formula & symmetry & system & functional & remark & result \\
\hline
β-silicon nitride & - & nitrogen-site carbon paired with silicon-site phosphorus (CN–PSi), lowest formation energy configuration for each q & HSE06 & the pair may not be bound; not checked against measurements & ΔV$_{rel}$ (q = -2, E$_F$ = E$_V$) 5.7 Å³; relaxation volume ΔV$_{rel}$ of the -2 charge state, Fermi energy at the conduction band edge 1.3 Å³; change in formation energy per unit tensile biaxial strain in the (001) plane for charge state -2 with the Fermi level at the valence band maximum -208 meV/%; strain derivative of the defect formation energy for uniaxial stress along [100] (tensile strain positive), charge state -2, E$_F$ at the VBM, minimum over defect orientations -105 meV/%; max. dE_f/dε over orientations (uniaxial stress ∥ [100], tensile ε > 0, q = -2, E$_F$ = E$_{VBM}$) 29 meV/% \\
monoclinic HfO2 & P21/c & Ni on Hf's site, in its lowest form at each charge & HSE06 & not checked against measurements & ΔV$_{rel}$ (q = -2, E$_F$ = E$_V$) 1.7 Å³; relaxation volume ΔV$_{rel}$ of the -2 charge state, Fermi energy at the conduction band edge 1.6 Å³ \\
AlN (aluminum nitride) & - & aluminum-site magnesium (MgAl), lowest formation energy configuration for each q & r2SCAN & not checked against measurements & ΔV$_{rel}$ (q = -1, E$_F$ = E$_V$) 4.9 Å³; relaxation volume ΔV$_{rel}$ of the -1 charge state, Fermi energy at the conduction band edge -1.9 Å³; change in formation energy per unit tensile biaxial strain in the (001) plane for charge state -1 with the Fermi level at the valence band maximum -216 meV/%; strain sensitivity of the charged-state formation energy at the VBM, q = -1, uniaxial tensile stress along [100], signed per unit tensile strain -77 meV/% \\
cubic yttrium oxide & Ia$\bar{3}$, #206 & fluorine interstitial defect ($\mathrm{F_{i}}$), in the lowest-energy configuration along its migration path & HSE06 & a rival form or path lies close; not checked against measurements & ΔV$_{rel}$ (q = -1, E$_F$ = E$_V$) 6.1 Å³; relaxation volume ΔV$_{rel}$ of the -1 charge state, Fermi energy at the conduction band edge 1.4 Å³ \\
Al3Hf & I4/mmm & Al vacancy, site of multiplicity 2 and symmetry 4/mmm, D022 structure & r2SCAN & - & point-defect relaxation volume from a 108-site supercell calculation -2.1 Å³ \\
bixbyite indium oxide & - & indium-site calcium paired with an indium monovacancy (CaIn–VIn), in the lowest-energy configuration along its migration path & r2SCAN & the pair may not be bound; a rival form or path lies close; an unsure charge correction; not checked against measurements & ΔV$_{rel}$ (q = -4, E$_F$ = E$_V$) 16.1 Å³; relaxation volume ΔV$_{rel}$ of the -4 charge state, Fermi energy at the conduction band edge -5.5 Å³ \\
zircon-type hafnium silicate & - & hafnium monovacancy paired with an oxygen monovacancy (VHf–VO), lowest formation energy configuration for each q & DD-r2SCAN & not checked against measurements & ΔV$_{rel}$ (q = -2, E$_F$ = E$_V$) 8.9 Å³; relaxation volume ΔV$_{rel}$ of the -2 charge state, Fermi energy at the conduction band edge 1.1 Å³; change in formation energy per unit tensile biaxial strain in the (001) plane for charge state -2 with the Fermi level at the valence band maximum -99 meV/%; strain derivative of the defect formation energy for uniaxial stress along [100] (tensile strain positive), charge state -2, E$_F$ at the VBM, minimum over defect orientations -84 meV/%; max. dE_f/dε over orientations (uniaxial stress ∥ [100], tensile ε > 0, q = -2, E$_F$ = E$_{VBM}$) -10 meV/% \\
Si (silicon) & - & aluminum substitutional paired with an indium substitutional (AlSi–InSi), lowest formation energy configuration for each q & HSE06 & - & defect relaxation volume for q = 0 17.5 Å³; slope of the defect formation energy versus biaxial strain in the (001) plane (tensile positive) for charge state 0 -135 meV/%; minimum ∂E$_{form}$/∂ε over orientations, uniaxial tension along [110] with lateral relaxation, charge state 0 -113 meV/%; maximum ∂E$_{form}$/∂ε over orientations, uniaxial tension along [110] with lateral relaxation, charge state 0 -13 meV/% \\
ZnO (zinc oxide) & - & zinc-site copper paired with a zinc monovacancy (CuZn–VZn), lowest formation energy configuration for each q & HSE06 & not checked against measurements & ΔV$_{rel}$ (q = -1, E$_F$ = E$_V$) 0.5 Å³; relaxation volume ΔV$_{rel}$ of the -1 charge state, Fermi energy at the conduction band edge -2.1 Å³; change in formation energy per unit tensile biaxial strain in the (001) plane for charge state -1 with the Fermi level at the valence band maximum 0 meV/%; strain derivative of the defect formation energy for uniaxial stress along [100] (tensile strain positive), charge state -1, E$_F$ at the VBM, minimum over defect orientations -6 meV/%; max. dE_f/dε over orientations (uniaxial stress ∥ [100], tensile ε > 0, q = -1, E$_F$ = E$_{VBM}$) 13 meV/% \\
anatase (titanium dioxide) & - & titanium-site vanadium, lowest formation energy configuration for each q & r2SCAN & not checked against measurements & defect relaxation volume for q = 0 -1.1 Å³ \\
Pt2Al3 & P-3m1 & interstitial C & r2SCAN & - & point-defect relaxation volume from a 180-site supercell calculation 9.6 Å³; d$_{min}$(defect–Al) 1.96 Å; Bader net charge of the carbon atom forming the defect -2.38 e \\
Ru (ruthenium) & - & tin substitutional paired with a single vacancy (SnRu–VRu), in the lowest-energy configuration along its migration path & r2SCAN & a rival form or path lies close; the same calculation in PBEsol missed its lab check & defect relaxation volume 1.8 Å³ \\